First-principles data

formula; symmetry; method; result
LiBaAs; P-6m2, hexagonal; WC; calculated direct band gap 0.489 eV
Ti2InN MAX phase; -; DFT (PBEsol); ρ(300 K) 31 μΩ·cm